β-Si₃N₄(10-10) with NH₂ and NH coverages of 4.5 and 4.5 nm⁻², band of the antisymmetric N-H stretch of hydrogen-bonded NH2 bonded to Si (4 modes per cell) at the reacting site before the step N-H* + Hf(NMe2)4 → N-Hf(NMe2)3* + HNMe2, cell area 1.3 nm² / r2SCAN+rVV10 (remark: such values missed their lab check in r2SCAN+rVV10; rough for a hydrogen-bonded group) / anharmonicity-corrected wavenumber (Morse model): 3371 cm-1